DFT results

Compound	Space group	Case	Theory	Remark	Result
LiCa5Hg5Sn	Imm2	-	GAM	-	N(E) within ~0.4 eV of E_F 0.549 states/eV per atom
CrIr2Zn	P4/mmm	-	SOGGA	-	K_0 279 GPa
ZrAgGa	P-62m	-	LDA	-	ΔH_f -0.30 eV atom⁻¹
Hf2NbMo3	R-3m	+2% biaxial strain in the (0001) plane, other dimensions held	PBEsol+D3(BJ)	-	N(E) within ~0.2 eV of E_F 0.596 states/eV per atom; strain energy E_s 19.90 meV/atom; ⟨σ_∥⟩ (tension positive) 8.769 GPa
Fe2AlGe	Pmmm	P4/mmm order with 33% unlike pairs	PBEsol+DMFT	-	calculated energy band gap 0.00 eV
LiKPb2Cl6	R3	-	SevenNet-l3i5 (machine-learned potential)	-	elastic stiffness coefficient c44 8.53 GPa; Poisson's ratio ν_H in the Hill approximation 0.350; polycrystalline longitudinal sound velocity 2.660 km s⁻¹; transverse acoustic velocity v_T in polycrystalline form 1.276 km s⁻¹; Debye characteristic temperature from elastic data 136.6 K
Ti3Mo	Immm	-	rVV10	-	N(E) within ~0.2 eV of E_F 1.340 states/eV per atom; mean Fermi velocity ⟨v_F⟩ 2.661 10⁵ m/s
C3H6Se	P2_1/c	-	rVV10	-	calculated energy band gap 2.99 eV
Ti2Ag5	I4/mmm	+1.5% uniaxial strain along [100], other dimensions held	PBEsol	-	N(E) within ~0.2 eV of E_F 0.440 states/eV per atom; strain energy E_s 1.938 meV/atom; longitudinal stress in uniaxial tension (+) or compression (−) 2.600 GPa
SrPbCo4C4	I422	-	PBEsol	without LO-TO splitting	highest Γ-point phonon frequency 950 1/cm
ordered Sn0.5Ge2.5Pb	Pmm2	-	r²SCAN	-	N(E) within ~0.2 eV of E_F 0.118 states/eV per atom
gallium vanadate	C2/m	-	r²SCAN	-	length of lattice vector a 12.06 Å; lattice constant b 3.627 Å; lattice constant c 6.529 Å; D_calc 4.502 g/cm^3; average nearest-neighbour interatomic distance 1.780 Å; β angle of the conventional unit cell 107.5 deg
C4S6	P21/c	-2% biaxial strain in the (010) plane	rVV10	-	harmonic mean of the directional hole effective masses 1.748 m_0; strain energy E_s 0.623 meV/atom; ⟨σ_∥⟩ (tension positive) -0.271 GPa
RbMnSb	P4/nmm	-	vdW-DF2	-	conduction-band effective mass 1.71 m_0
MgHg3SeTe3	P3m1	-	PBEsol	-	elastic stiffness coefficient c44 10.27 GPa; Poisson's ratio ν_H in the Hill approximation 0.366; polycrystalline longitudinal sound velocity 2.907 km s⁻¹; transverse acoustic velocity v_T in polycrystalline form 1.338 km s⁻¹; Debye characteristic temperature from elastic data 140.0 K
In5Zn	Pmma	-	r²SCAN	-	ΔH_f 0.05 eV atom⁻¹